First-principles data

When Th2Zn17-type Pr₂Fe₁₇ (space group No. 166) is calculated with r2SCAN, the Re(ε) at 633 nm is 0.06 and the ε″(633 nm) is 21.
We ran r2SCAN on the Sc-Nb-Zn compound Sc₂NbZn₆ (space group No. 191) and found that its number of 3d electrons per scandium atom in filled states is 2.2, its centroid of the occupied Sc 3d PDOS (EF = 0) is -1.78 eV, its number of 4d electrons per niobium atom in filled states is 4.9, its centroid of the occupied Nb 4d PDOS (EF = 0) is -1.74 eV, its number of 3d electrons per zinc atom in filled states is 9.9 and its centroid of the occupied Zn 3d PDOS (EF = 0) is -7.36 eV.
When Rh3VS4 (space group P-43m) is calculated with r2SCAN, the main component Vzz of the EFG tensor at Rh is -2.44 ×10²¹ V/m², the asymmetry parameter of the electric field gradient at Rh is 0.00, the main component Vzz of the EFG tensor at V is 0.00 ×10²¹ V/m², the main component Vzz of the EFG tensor at S is -10.9 ×10²¹ V/m², the asymmetry parameter of the electric field gradient at S is 0.00 and the magnitude of e²qQ/h at the S site is 18.3 MHz.
When the strontium platinum indium oxide Sr₂PtInO₆ (space group No. 14) is calculated with HSE06, the calculated Eg (direct) is 0.74 eV.
When the iron aluminum carbide Fe₈Al₄C (space group No. 25) is calculated with r2SCAN, the unscreened plasma frequency is 2.47 eV, the root mean square (RMS) electron velocity on the Fermi surface is 2.38 ×10⁵ m/s, the ρλ is 21.8 ×10⁻¹⁶ Ω m², the ħω_p,min is 0.98 eV, the largest principal value of ωp is 2.96 eV and the ρλ along the most favorable axis is 15.0 ×10⁻¹⁶ Ω m².
We ran r2SCAN on the Ti-Fe-Co compound Ti₆FeCo (space group No. 139) and found that its interband ε2 averaged over 800–2500 nm is 39.
We ran r2SCAN on NbPtB (space group Cmcm) and found that its bulk modulus B0 is 273 GPa.
We ran r2SCAN on the zirconium cobalt selenide Zr₇Co₂Se₂ (space group No. 44) and found that its minimum Zr–Co interatomic distance is 2.55 Å and its minimum Zr–Se interatomic distance is 2.81 Å.
When LiMgP (space group Pnma) is calculated with r2SCAN, the energy above the hull (EAH) is 12 meV atom⁻¹, the cohesive energy is 3.11 eV atom⁻¹ and the density is 1.91 g cm⁻³.
We ran r2SCAN on the lanthanum magnesium germanide La₃Mg₇Ge₄ (space group No. 12) and found that its unscreened intraband plasma energy is 1.91 eV, its minimum unscreened ħω_p over polarizations is 1.72 eV, its lowest plasmon frequency is 13.12 eV, its opaque-surface solar absorptance α_sol is 46 %, its T_lum (film thickness 10 nm) is 22 % and its bandwidth of hyperbolic dispersion is 0.00 eV.
We ran r2SCAN on the lithium neptunium titanium sulfide Li₄Np₃TiS₈ (space group No. 166) and found that its Np local moment is 3.55 μ_B and its Ti local moment is 1.02 μ_B.
We ran r2SCAN on NaLiCr2N4 (space group I-4) and found that its calculated bandgap energy is 0.0 eV.